Computed values

According to PBE, gallium oxide (Ga2O3) [P-3m1] has a calculated density of 5.301 g/cm3, a mean NN distance of 1.969 Å, a lattice parameter a of 3.031 Å and an average distance from the Ga site to its 7 nearest neighbors of 2.212 Å. When Ga2O3 (α, R-3c) is measured, the density is 6.44 g/cm³ (X-ray density).
At the PBEsol level, Fe3Co2Ni [P-3m1] shows a calculated density of 8.595 g/cm3, a mean NN distance of 2.424 Å, a lattice parameter a of 3.972 Å, a lattice constant c of 4.865 Å and an average distance from the Ni site to its 14 nearest neighbors of 2.592 Å.
At the PBE level, Zr3GeO8 [P2/m] shows a calculated density of 5.352 g/cm3, a mean NN distance of 2.022 Å, a lattice parameter a of 4.791 Å, a unit-cell edge length b of 3.198 Å, a lattice constant c of 9.605 Å and an angle between the a and c axes of the conventional cell of 90.98 deg.
At the PBE level, NiV2 [Fm-3m] shows a calculated density of 6.118 g/cm3, a mean NN distance of 2.419 Å, a lattice parameter a of 5.586 Å and an average distance from the V site to its 4 nearest neighbors of 2.419 Å.
At the PBE level, indium oxide (In2O3) [Pnma] shows a calculated density of 7.393 g/cm3, a mean NN distance of 2.196 Å, a lattice parameter a of 7.712 Å, a unit-cell edge length b of 3.127 Å, a lattice constant c of 10.34 Å and an average distance from the In site to its 7 nearest neighbors of 2.330 Å. When In2O3 (Ia-3) is measured, the density is 7.12 g/cm³ (bulk).
According to PBE, CuNiO2 [Pmmm] has a calculated density of 6.824 g/cm3, a mean NN distance of 2.108 Å, a lattice parameter a of 2.979 Å, a unit-cell edge length b of 2.983 Å, a lattice constant c of 4.223 Å and an average distance from the Cu site to its 6 nearest neighbors of 2.109 Å.
According to PBEsol, MnCrB7C [Pm] has a calculated density of 4.575 g/cm3, a mean NN distance of 1.761 Å, a lattice parameter a of 4.638 Å, a unit-cell edge length b of 2.859 Å, a lattice constant c of 5.328 Å and an angle between the a and c axes of the conventional cell of 90.22 deg.
At the PBEsol level, rock-salt LiCl [Fm-3m] shows a calculated density of 2.172 g/cm3, a mean NN distance of 2.530 Å, a lattice parameter a of 5.061 Å and an average distance from the Li site to its 6 nearest neighbors of 2.530 Å. Experimentally, it has a density of 2.07 g/cm³ (theoretical density) and a = 5.14 Å (298 K).